{"formula": "MgRhPdZn", "sg": "F-43m", "xc": "HSE06", "elastic tensor component C44 [GPa]": 82.54, "Poisson's ratio νH in the Hill approximation": 0.286, "vL (polycrystal) [km/s]": 5.166, "transverse acoustic velocity vT in polycrystalline form [km/s]": 2.826, "ΘD (elastic) [K]": 386.5}
{"formula": "Mg2AsSbO6", "sg": "R-3", "xc": "SevenNet-l3i5 (machine-learned potential)", "elastic tensor component C44 [GPa]": 42.45, "Poisson's ratio νH in the Hill approximation": 0.288, "vL (polycrystal) [km/s]": 6.537, "transverse acoustic velocity vT in polycrystalline form [km/s]": 3.567, "ΘD (elastic) [K]": 514.2}
{"formula": "CaAl2S4", "sg": "I422", "xc": "PET-OMAD-S (machine-learned potential)", "elastic tensor component C44 [GPa]": 24.86, "Poisson's ratio νH in the Hill approximation": 0.253, "vL (polycrystal) [km/s]": 5.472, "transverse acoustic velocity vT in polycrystalline form [km/s]": 3.145, "ΘD (elastic) [K]": 376.0}
{"formula": "MgRhZn", "sg": "P-62m", "xc": "PET-MAD-S 1.6 (machine-learned potential)", "elastic tensor component C44 [GPa]": 45.41, "Poisson's ratio νH in the Hill approximation": 0.385, "vL (polycrystal) [km/s]": 4.558, "transverse acoustic velocity vT in polycrystalline form [km/s]": 1.970, "ΘD (elastic) [K]": 263.6}
{"formula": "Sc3SbBi2", "sg": "P-3m1", "xc": "MACE-MPA-0 (machine-learned potential)", "elastic tensor component C44 [GPa]": 45.60, "Poisson's ratio νH in the Hill approximation": 0.261, "vL (polycrystal) [km/s]": 3.945, "transverse acoustic velocity vT in polycrystalline form [km/s]": 2.244, "ΘD (elastic) [K]": 248.5}
{"formula": "Ta2Ti3CN4", "sg": "P-6m2", "xc": "PET-OMat-S (machine-learned potential)", "elastic tensor component C44 [GPa]": 123.0, "Poisson's ratio νH in the Hill approximation": 0.242, "vL (polycrystal) [km/s]": 7.382, "transverse acoustic velocity vT in polycrystalline form [km/s]": 4.304, "ΘD (elastic) [K]": 650.3}
{"formula": "Sr2Cu2CdO2S2", "sg": "I4/mmm", "xc": "MACE-MPA-0 (machine-learned potential)", "elastic tensor component C44 [GPa]": 24.77, "Poisson's ratio νH in the Hill approximation": 0.296, "vL (polycrystal) [km/s]": 4.416, "transverse acoustic velocity vT in polycrystalline form [km/s]": 2.378, "ΘD (elastic) [K]": 304.0}
{"formula": "CoPt2Al4", "sg": "R-3m", "xc": "MACE-MPA-0 (machine-learned potential)", "elastic tensor component C44 [GPa]": 64.62, "Poisson's ratio νH in the Hill approximation": 0.307, "vL (polycrystal) [km/s]": 5.332, "transverse acoustic velocity vT in polycrystalline form [km/s]": 2.814, "ΘD (elastic) [K]": 380.6}
{"formula": "AgYZn4", "sg": "P6/mmm", "xc": "MACE-MPA-0 (machine-learned potential)", "elastic tensor component C44 [GPa]": 22.36, "Poisson's ratio νH in the Hill approximation": 0.298, "vL (polycrystal) [km/s]": 3.901, "transverse acoustic velocity vT in polycrystalline form [km/s]": 2.091, "ΘD (elastic) [K]": 265.1}
{"formula": "HfGeO4", "sg": "I41/amd", "xc": "r²SCAN", "elastic tensor component C44 [GPa]": 98.78, "frequency of the highest optical mode at Γ in the computed cell [cm-1]": 923.7, "Poisson's ratio νH in the Hill approximation": 0.310, "vL (polycrystal) [km/s]": 6.870, "transverse acoustic velocity vT in polycrystalline form [km/s]": 3.602, "ΘD (elastic) [K]": 531.0}
{"formula": "Sc2MgO4", "sg": "R3m", "xc": "MACE-MPA-0 (machine-learned potential)", "elastic tensor component C44 [GPa]": 60.50, "Poisson's ratio νH in the Hill approximation": 0.323, "vL (polycrystal) [km/s]": 7.742, "transverse acoustic velocity vT in polycrystalline form [km/s]": 3.959, "ΘD (elastic) [K]": 569.6}
{"formula": "CaSn2S3", "sg": "I4/mmm", "xc": "PET-OMAD-S (machine-learned potential)", "elastic tensor component C44 [GPa]": 10.07, "Poisson's ratio νH in the Hill approximation": 0.313, "vL (polycrystal) [km/s]": 4.554, "transverse acoustic velocity vT in polycrystalline form [km/s]": 2.375, "ΘD (elastic) [K]": 276.6}
{"formula": "Y2CuAgC", "sg": "P4/mmm", "xc": "MACE-MPA-0 (machine-learned potential)", "elastic tensor component C44 [GPa]": 26.23, "Poisson's ratio νH in the Hill approximation": 0.293, "vL (polycrystal) [km/s]": 4.458, "transverse acoustic velocity vT in polycrystalline form [km/s]": 2.411, "ΘD (elastic) [K]": 298.9}
{"formula": "BaMgTl2Cl6", "sg": "R-3", "xc": "MACE-MPA-0 (machine-learned potential)", "elastic tensor component C44 [GPa]": 8.87, "Poisson's ratio νH in the Hill approximation": 0.319, "vL (polycrystal) [km/s]": 2.700, "transverse acoustic velocity vT in polycrystalline form [km/s]": 1.391, "ΘD (elastic) [K]": 145.7}
{"formula": "MgIn2PbCl6", "sg": "R3", "xc": "r²SCAN", "elastic tensor component C44 [GPa]": -5.59}
{"formula": "L12 TaAl3", "xc": "r²SCAN", "elastic tensor component C44 [GPa]": 98.80, "Poisson's ratio νH in the Hill approximation": 0.276, "vL (polycrystal) [km/s]": 5.808, "transverse acoustic velocity vT in polycrystalline form [km/s]": 3.232, "ΘD (elastic) [K]": 428.6}
{"formula": "Sr2GeAl7", "sg": "P-4m2", "xc": "SevenNet-0 (machine-learned potential)", "elastic tensor component C44 [GPa]": 9.11, "Poisson's ratio νH in the Hill approximation": 0.392, "vL (polycrystal) [km/s]": 4.489, "transverse acoustic velocity vT in polycrystalline form [km/s]": 1.889, "ΘD (elastic) [K]": 225.8}
{"formula": "Ca3Se2Te", "sg": "P-3m1", "xc": "PET-OMat-S+D3(BJ) (machine-learned potential)", "elastic tensor component C44 [GPa]": 40.62, "Poisson's ratio νH in the Hill approximation": 0.230, "vL (polycrystal) [km/s]": 4.690, "transverse acoustic velocity vT in polycrystalline form [km/s]": 2.778, "ΘD (elastic) [K]": 304.6}
{"formula": "PbGe4SSe4", "sg": "R3m", "xc": "PET-OMat-S (machine-learned potential)", "elastic tensor component C44 [GPa]": 23.16, "Poisson's ratio νH in the Hill approximation": 0.263, "vL (polycrystal) [km/s]": 3.226, "transverse acoustic velocity vT in polycrystalline form [km/s]": 1.830, "ΘD (elastic) [K]": 208.4}
{"formula": "HfPdAgAl", "sg": "F-43m", "xc": "HSE06", "elastic tensor component C44 [GPa]": 56.45, "Poisson's ratio νH in the Hill approximation": 0.402}
{"formula": "HfAu4Zn3", "sg": "P4/mmm", "xc": "PET-OMAD-S (machine-learned potential)", "elastic tensor component C44 [GPa]": 45.04, "Poisson's ratio νH in the Hill approximation": 0.416, "vL (polycrystal) [km/s]": 3.327, "transverse acoustic velocity vT in polycrystalline form [km/s]": 1.260, "ΘD (elastic) [K]": 167.7}
{"formula": "Bi2RuAlO6", "sg": "R-3", "xc": "MACE-MPA-0 (machine-learned potential)", "elastic tensor component C44 [GPa]": 48.11, "frequency of the highest optical mode at Γ in the computed cell [cm-1]": 577.7, "Poisson's ratio νH in the Hill approximation": 0.318, "vL (polycrystal) [km/s]": 4.460, "transverse acoustic velocity vT in polycrystalline form [km/s]": 2.304, "ΘD (elastic) [K]": 334.9}
{"formula": "Y2Co2Te", "sg": "P-6m2", "xc": "HSE06", "remark": "doubtful", "elastic tensor component C44 [GPa]": 42.46, "Poisson's ratio νH in the Hill approximation": 0.342, "vL (polycrystal) [km/s]": 4.296, "transverse acoustic velocity vT in polycrystalline form [km/s]": 2.105, "ΘD (elastic) [K]": 248.5}
{"formula": "La3Cu", "sg": "P4/mmm", "xc": "PET-OMat-S (machine-learned potential)", "elastic tensor component C44 [GPa]": 21.49, "Poisson's ratio νH in the Hill approximation": 0.263, "vL (polycrystal) [km/s]": 2.861, "transverse acoustic velocity vT in polycrystalline form [km/s]": 1.622, "ΘD (elastic) [K]": 172.3}